We ran r2SCAN on HSE06 geometries on N on O's site next to N on O's site in monoclinic ZrO2 in P21/c (charge +1, spin 1/2, on the O site with 3 Zr at a mean 2.09 Å and the O site with 3 Zr at a mean 2.09 Å, about C1 symmetry, nucleus: Zr with 6 O at 2.04 to 2.30 Å and 1 N at 2.22 Å, 3.07 Å from the atom with the most spin) (remark: the isotropic part lacks core polarization; in a test radical the isotropic part was over 25% off the all-electron value) and found that its axial hyperfine parameter b of ⁹¹Zr (defined by A∥ = a + 2b) is -7.03 MHz. When the gas-phase dissociation InCl2(iPr-amd) → InCl2 + iPr-amd (iPr-amd: N,N'-diisopropylacetamidinato) is calculated with PBE0-D3(BJ)//ωB97X-D3(BJ) (remark: not checked against measurements), the BDE at 0 K is 3.53 eV.